Calculated properties

Task: estimate the r2SCAN+rVV10 result for the reaction Ru(dmbd)(CO)2* + H2 → Ru(dmbd)(CO)2(H2) (which leaves the surface) on β-Si3N4(0001) with 6.0 OH and 6.0 NH per nm², carrying the product of Ru(dmbd)(CO)3 → Ru(dmbd)(CO)2* + CO (lateral cell area: 1.50 nm²) (remark: not checked against measurements; the saddle may be that of another motion; the slab has a lower form).
Answer: E_TS − E_IS, with the adsorbed state as initial state (IS) 0.47 eV and transition-state energy referenced to the reactants at infinite separation 0.40 eV

Q: What does rev-vdW-DF2//r2SCAN+rVV10 give for the reaction O-Hf(NEtMe)3* + iPrOH → O-Hf(NEtMe)2(OiPr)* + HNEtMe (co-reactant's ligand exchange; following O-H* + Hf(NEtMe)4 → O-Hf(NEtMe)3* + HNEtMe; the grafted Hf is bonded to one O and one OH of the surface) on α-cristobalite SiO2(101) with 4.9 single Si-OH groups per nm² (1.63 nm² slab cell) (remark: r2SCAN+rVV10 missed its lab check on barriers; the saddle covers only part of the step)?
A: The surface reaction barrier from the adsorbed reactant, E_act is 0.34 eV, the apparent barrier referenced to separated reactants is -0.63 eV, the reverse barrier from the adsorbed products is 0.36 eV and the overall energy barrier including desorption (largest rise from any state to a later one) is 0.49 eV.

Task: estimate the RPBE//r2SCAN+rVV10 result for the reaction Si-H* + SiH3(NSi2H6) → Si-SiH3* + disilazane (ligand exchange on a hydrogen-ended surface) on Si(100)-(2×1):H (one H per dimer atom) (periodic cell with a 1.18 nm² cross section) (remark: not checked against measurements).
Answer: E(TS) − E(adsorbed reactants) 1.68 eV, E(TS) − E(separated reactants) 2.03 eV, reverse barrier from the adsorbed products 1.57 eV and overall energy barrier including desorption (largest rise from any state to a subsequent one) 2.03 eV

Task: estimate the HSE06-D3(BJ)//r2SCAN+rVV10 result for the etch step Cl2(g) → Cl (on the site's neighbour Ge and the site's own Ge) + Cl (on the site's own Ge), with the surface's Ge-Ge parted (the first reaction of Cl2 near the Ge-Si back bond of (*Ge)(*Si)GeCl2; once the site has reacted with 1 Cl2) on (2×1)-reconstructed Si0.5Ge0.5(100) surface with each dimer atom terminated by one chlorine atom (at a site with one Ge that starts bonded to Cl at 2.18, Cl at 2.27, Si at 2.44 and Ge at 2.52 Å, 1.22 nm² cell) (remark: r2SCAN+rVV10 missed its lab check on barriers; another bond may react more easily; includes the strain of a crowded layer; one random arrangement of the alloy).
Answer: E(TS) − E(adsorbed reactants) 0.69 eV, ΔE‡ measured from the separated reactants 0.49 eV, ΔE‡_rev 2.24 eV and overall activation energy (maximum energy increase from any state to any subsequent state) 0.69 eV

Q: What does rev-vdW-DF2//r2SCAN+rVV10 give for the etch step (*NH)2(*O)SiF + HF(g) + H2O(g) → (*NH)2SiF2 + *OH + H2O(g) (HF breaking the Si-O back bond, with H2O as the proton's relay) on Si2N2O (amorphous, surface groups per nm²: 1.7 NH2, 3.4 OH, 3.4 NH) (reactant geometry at the Si center: r(Si-F) = 1.59 Å, r(Si-O) = 1.64 Å, r(Si-N) = 1.69, 1.71 Å, the 1.64 Å bond dissociates, in-plane cell area 1.18 nm²) (remark: r2SCAN+rVV10 missed its lab check on barriers; a lower path may exist; its edge-sharing tetrahedra may be unusually reactive; one patch of a glass that a learned potential made; one site of one small amorphous model; the surface is metastable, as it has a lower form)?
A: The E(TS) − E(adsorbed reactants) is 1.83 eV, the ΔE‡ measured from the separated reactants is 0.67 eV and the reverse barrier from the adsorbed products is 1.92 eV.

Task: estimate the rev-vdW-DF2//r2SCAN+rVV10 result for the reaction H* + H* → H2(g) (recombinative desorption) at the two atoms of one dimer (Si-H and Si-H) on otherwise clean Si(001)-2×1, with one Ga atom in the nearest like top site that isn't bonded to the site (2.36 nm² cell) (remark: r2SCAN+rVV10 missed its lab check on barriers).
Answer: ΔE‡ 2.40 eV and reverse barrier from the adsorbed products 0.63 eV

Task: estimate the ωB97M-V//r2SCAN+rVV10 result for the reaction O-H* + Ru(EtCp)(dmpd) → O-Ru(EtCp)* + Hdmpd (Ru(EtCp)(dmpd) = (2,4-dimethylpentadienyl)(ethylcyclopentadienyl)ruthenium) on OH-terminated amorphous HfO2 (6.7 OH nm⁻²) (lateral cell area: 1.19 nm²) (remark: r2SCAN+rVV10 missed its lab check on barriers; one patch of a glass that a learned potential made).
Answer: E_TS − E_IS, with the adsorbed state as initial state (IS) 1.51 eV and transition-state energy referenced to the reactants at infinite separation -0.03 eV

Q: What does optB88-vdW//r2SCAN+rVV10 give for the reaction C2H5S* → C2H4 + SH* at a full inhibitor layer of diethyl sulfide (bound by Et2S → C2H5S* + C2H5*; 2.6 per nm²) on clean Mo(110) surface (lateral cell area: 1.54 nm²) (remark: r2SCAN+rVV10 missed its lab check on layers' densities and losses; a higher saddle may lie on the way; the reference surface relaxed to a lower form; the saddle may be that of another motion)?
A: The energy barrier to reaction is 1.35 eV.

Q: What does r2SCAN+rVV10 give for the reaction CoCp(CO)2 → Co(C5H5)(CO)* + CO (CoCp(CO)2 = dicarbonyl(cyclopentadienyl)cobalt) on OH-terminated amorphous Al2O3 (7.2 OH nm⁻²) (lateral cell area: 1.11 nm²) (remark: this method missed its lab check on barriers; includes a surface proton's move; one patch of a glass that a learned potential made; the slab has a lower form)?
A: The E_TS − E_IS, with the adsorbed state as initial state (IS) is 1.62 eV.

Q: What does RPBE//r2SCAN+rVV10 give for the reaction H2(g) + Br* → H* + HBr(g) (exchange with a surface group; the two bonds swap partners) at a surface Ge atom on bromine-passivated germanium (111) surface (1.25 nm² slab cell) (remark: not checked against measurements; a higher saddle may lie on the way)?
A: The surface reaction barrier from the adsorbed reactant, E_act is 1.28 eV, the apparent barrier referenced to separated reactants is 2.26 eV, the reverse barrier from the adsorbed products is 1.91 eV and the overall energy barrier including desorption (largest rise from any state to a later one) is 2.26 eV.

Q: What does rev-vdW-DF2//r2SCAN+rVV10 give for the reaction [C2H5S]* + MoCl5 → Cl* + [C2H5S]MoCl4 at a full inhibitor layer of ethanethiol (bound by EtSH → C2H5S* + ½ H2; 6.1 per nm²) on clean W(110) surface (lateral cell area: 1.48 nm²) (remark: not checked against measurements; the adsorbed precursor is ionized, so this holds only at about one per cell)?
A: The E_TS − E_IS, with the adsorbed state as initial state (IS) is 2.20 eV.

Task: estimate the rev-vdW-DF2//r2SCAN+rVV10 result for the reaction NH2* + butanal → N=C4H8* + H2O on AlN(0001) with 3/4 ML NH2 and 1/4 ML NH3 on the top-layer Al atoms (lateral cell area: 1.00 nm²) (remark: r2SCAN+rVV10 missed its lab check on barriers; a higher saddle may lie on the way; a lower path may exist; a lower, reacted state exists; other bonds change too; the polar slab has an unscreened field).
Answer: E_TS − E_IS, with the adsorbed state as initial state (IS) 2.01 eV

Q: What does HSE06-D3(BJ)//r2SCAN+rVV10 give for the reaction Mo(MeCp)(CO)2(NO) → Mo(CO)2(NO)* + MeCp* (Mo(MeCp)(CO)2(NO) = dicarbonyl(methylcyclopentadienyl)(nitrosyl)molybdenum) on Cu2O(100) with 5.6×10¹⁴ cm⁻² bridging OH (copper native oxide model) (lateral cell area: 1.43 nm²) (remark: r2SCAN+rVV10 missed its lab check on barriers)?
A: The E_TS − E_IS, with the adsorbed state as initial state (IS) is 1.89 eV and the transition-state energy referenced to the reactants at infinite separation is 0.86 eV.

Q: What does r2SCAN+rVV10 give for the ligand transfer F* + SiCl2(CH3)2 → Cl* + SiFCl(CH3)2, which hands Cl to a top In atom (originally bonded to 3 O and 3 F) on fluorinated bixbyite In2O3(111), F areal density 3.4 × 10¹⁴ cm⁻² (lateral cell area of 1.78 nm²) (remark: this method missed its lab check on barriers)?
A: The forward activation barrier starting from the adsorbed reactant is 0.78 eV, the energy of the TS referenced to the separated reactants is 0.30 eV, the reverse barrier from the adsorbed products is 1.65 eV and the overall barrier including desorption (largest rise from any state to a later one) is 0.78 eV.

Q: What does RPBE//r2SCAN+rVV10 give for the reaction H2 → H* + H* (with one H going to the surface's N) on bare tetragonal W2N(001), of the β-Mo2N type (lateral cell area: 1.46 nm²) (remark: r2SCAN+rVV10 missed its lab check on barriers; its electronic state is in doubt; the adsorbed molecule has a nearly broken bond; the slab has a lower form)?
A: The E_TS − E_IS, with the adsorbed state as initial state (IS) is 1.29 eV.

Q: What does HSE06-D3(BJ)//r2SCAN+rVV10 give for the reaction SiH4(g) + Cl* → H* + SiH3Cl(g) (exchange with a surface group; the two bonds swap partners) at a surface Si atom on Cl-covered Si(001)-2×1, with one C atom just under the site (2.36 nm² cell) (remark: not checked against measurements)?
A: The surface reaction barrier from the adsorbed reactant, E_act is 1.43 eV, the apparent barrier referenced to separated reactants is 1.24 eV, the reverse barrier from the adsorbed products is 1.55 eV and the overall energy barrier including desorption (largest rise from any state to a later one) is 1.43 eV.

Q: What does r2SCAN on r2SCAN+rVV10 geometries give for the reaction Si-O + H2O → Si-OH + H-O of one molecule with one Si-O bond in non-crystalline MgSiO3 (one typical scissile bond of 1.61 Å, first coordination shell of the attacked Si: 4 O, of the leaving O: 1 Si, 3 Mg at 82°, 99° and 113° from the bond) (remark: barely checked against measurements; a learned potential made the glass; other bonds change too; probably about 0.2 eV too low, to judge by coupled cluster on molecules; the search is unsure in glasses with a metal; includes the molecule's move from another atom, where it may react more easily; the attacked bond doesn't fully break)?
A: The transition-state energy above the molecule's lowest state beside the bond is 1.41 eV.

Task: estimate the r2SCAN+rVV10 result for the ligand transfer O* + SO2Cl2 → O-SO2Cl* + Cl*, which hands Cl to a top Ti atom (originally bonded to 5 O) on pristine anatase TiO2(101) (lateral cell area of 1.55 nm²) (remark: not checked against measurements).
Answer: forward activation barrier starting from the adsorbed reactant 1.12 eV, energy of the TS referenced to the separated reactants 0.45 eV, backward reaction barrier 2.09 eV and overall energy barrier (largest energy rise from any state to any later state) 1.12 eV

Q: What does r2SCAN on r2SCAN+rVV10 geometries give for the reaction Ta-N + H2O → Ta-OH + H-N of one molecule with one Ta-N bond in non-crystalline Ta3N5 (single site chosen for a low-energy TS and product: bond length 1.93 Å, Ta under attack bound to 6 N, departing N bound to 2 Ta with a bond angle of 145°) (remark: barely checked against measurements; a learned potential made the glass; other bonds change too; probably about 0.2 eV too low, to judge by coupled cluster on molecules; the search is unsure in glasses with a metal; next to no barrier is left with zero-point energy; the attacked bond doesn't fully break)?
A: The transition-state energy above the molecule's lowest state beside the bond is 0.05 eV.